Simulation summary

Formula, Space group, System, Functional, Result
CuGaO₂, No. 33, (010) plane strained biaxially by -1.6%, DFT-PBEsol, "energy relative to the unstrained cell 2.600 meV/atom; mean in-plane stress, positive in tension -2.046 GPa"
ordered SnSe₀.₅Te₀.₅, No. 8, "ε_[100] = +0.5%, uniaxial", MS0, calculated smallest direct gap 0.722 eV